Computed values

Q: What does r2SCAN give for a Zn atom (bonded to 3 O; to 4 O without the defect; 1.71 Å from the defect) at an O vacancy (charge 0; the missing O was bonded to 1 In and 3 Zn; nearest metals Zn at 1.6 Å, Zn at 1.7 Å, In at 2.2 Å, Zn at 2.6 Å and Zn at 3.1 Å) in amorphous In-Zn mixed oxide with a molar In-to-Zn ratio of 1:5 (remark: such values missed their lab check; a learned potential made the glass)?
A: The electric quadrupole interaction constant C_Q(⁶⁷Zn) is -20.7 MHz and the EFG asymmetry parameter η is 0.61.